Simulation summary

Y2CaTe3 [P-3m1, #164] by DFT (PBEsol) => lowest zone-centre optic mode frequency (negative when imaginary) 80.52 cm-1
ScAgSe2 [P-3m1] by PET-MAD-S 1.6+D3(BJ) (machine-learned potential) => shear modulus (VRH average) 24.64 GPa, Young's modulus E in the Hill approximation 66.21 GPa, c11 116.4 GPa, c12 50.40 GPa, c13 46.99 GPa, c33 113.5 GPa
Sn4CdTe5 [I4, #79] by TASK => D(E) averaged from about 0.2 eV below to about 0.2 eV above EF 0.078 states/eV per atom
MnFe5Co6 [C2/m] by HSEsol => D(E) averaged from about 0.4 eV below to about 0.4 eV above EF 0.123 states/eV per atom, spin polarization near the Fermi level 83.87 %, maximum spin magnetic moment on a single atom 3.580 μB